According to r2SCAN+rVV10, the band of the Al-O stretch of OH bonded to Al (one mode per cell) on AlN(10-10) with OH and H coadsorbed one per site on all first-layer Al and N atoms respectively (0.9 nm² per periodic cell) (remark: not checked against measurements) has an absolute IR intensity A per cell (E-field perpendicular to the surface) of 410 km/mol.

According to DFT (PBEsol), the band of the Si-H stretch of SiH2 bonded to two Ge (the higher in wavenumber of 2 such; one mode per cell) at the reacting site before the step Cl* + H* → HCl(g) (with both atoms from the first of two neighbouring top atoms that aren't dimerised (SiH-Cl and SiH-H); each site atom also has an outer H) on otherwise H-covered Ge(001)-2×1, with its top layer of Si (2.6 nm² per periodic cell) (remark: not checked against measurements; rough, from few k-points) has an infrared intensity per cell, sum of the two in-plane polarizations of 17 km/mol.

At the rev-vdW-DF2 level, the band of the antisymmetric deformation of CH3 bonded to Si (mixed with the antisymmetric deformation of CH3 bonded to N; 4 modes per cell) at the reacting site after the step O-H* + SiMe2(NMe2)2 → O-SiMe2(NMe2)* + HNMe2 on hydroxylated α-Al2O3(0001), with 15.3 bridging OH per nm² (1.4 nm² cell) (remark: not checked against measurements; the product may have lower forms) shows an absolute IR intensity A per cell (E-field perpendicular to the surface) of 0.1 km/mol.

At the rev-vdW-DF2 level, the band of the Si-H stretch of SiH bonded to Ge and two Si (one mode per cell) at the reacting site after the step SiH4(g) → SiH3* + H* (at two bonded surface atoms (bare Ge and bare Ge)) on otherwise hydrogen-terminated Si(110) surface (1.3 nm² per periodic cell) (remark: not checked against measurements; the product may have lower forms) shows an absolute IR intensity A per cell (E-field perpendicular to the surface) of 6.1 km/mol.

According to rev-vdW-DF2, the band of the rock of CH3 bonded to C (mixed with the C-C stretch of CH3 bonded to C; the lower in wavenumber of 2 such; one mode per cell) at the reacting site after the step OH* + EtSH → SEt* + H2O on hydroxylated monoclinic HfO2(-111) slab carrying 2.3 bridging and 2.3 terminal OH groups per square nanometer (1.3 nm² per periodic cell) (remark: not checked against measurements; the product may have lower forms) has an absolute IR intensity A per cell (E-field perpendicular to the surface) of 0.6 km/mol.

At the r2SCAN+rVV10 level, the band of the torsion of OH bonded to Si (2 modes per cell) at the reacting site before the step Hf-O-H* + HfCl4 → Hf-O-HfCl3* + HCl (earlier: HfCl4 binds at O-H and loses Cl as HCl, then H2O replaces the grafted group's Cl with OH, releasing HCl (three times)) on low-cristobalite SiO2(101) (single-silanol coverage: 4.9 nm⁻²) (1.6 nm² per periodic cell) (remark: not checked against measurements) shows an absolute IR intensity A per cell (E-field perpendicular to the surface) of 22 km/mol.

At the r2SCAN+rVV10 level, the band of the Si-N stretch of NH2 bonded to Si (mixed with the motion of the slab's own bonds; 3 modes per cell) at the reacting site after the step N-H* + MoF6 → N-MoF5* + HF on β-Si3N4(0001) with NH2 and NH coverages of 6.0 and 6.0 nm⁻² (1.5 nm² per periodic cell) (remark: not checked against measurements; the product may have lower forms) shows an absolute IR intensity A per cell (E-field perpendicular to the surface) of 37 km/mol.

At the r2SCAN+rVV10 level, the band of the antisymmetric N-H stretch of weakly hydrogen-bonded NH2 bonded to Ga (6 modes per cell) on GaN(10-10) with NH2 and H coadsorbed one per site on all first-layer Ga and N atoms respectively (1.0 nm² per periodic cell) (remark: not checked against measurements) shows an absolute IR intensity A per cell (E-field perpendicular to the surface) of 0.1 km/mol.

At the DFT (PBEsol) level, the band of the symmetric Ge-H stretch of GeH3 bonded to Si (2 modes per cell) at the reacting site after the step Ge2H6(g) → GeH3* + GeH3* (at the two atoms of one dimer (bare Si and bare Si)) on otherwise H-covered Si0.25Ge0.75(001)-2×1 (2.5 nm² cell) (remark: not checked against measurements; the product may have lower forms) shows an absolute IR intensity A per cell (E-field perpendicular to the surface) of 45 km/mol.